| Formula | Symmetry | Case | Theory | Result |
|---|---|---|---|---|
| ZrSrSi2O7 | C2 | +2% equibiaxial strain in (001) | MGGAC | calculated minimum direct energy gap 5.273 eV |
| SiNH6F | R3m | - | vdW-DF3-opt1 | cell volume per atom 10.0 A^3/atom |
| V2PdN (vanadium palladium nitride) | R-3m | - | LDA | enthalpy of formation -0.95 eV per atom |
| intermetallic FeRuGa6 | Pmn21 | - | PET-OMat-S+D3(BJ) (machine-learned potential) | G_VRH 62.75 GPa; Hill Young's modulus EH 158.3 GPa; maximum zone-centre vibrational frequency of the computational cell 335.7 cm-1; E_mix (ref. FeGa3 and RuGa3, both P42/mnm) 7.996 meV/atom; Poisson's ratio νH in the Hill approximation 0.261; polycrystalline longitudinal sound velocity 5.192 km/s |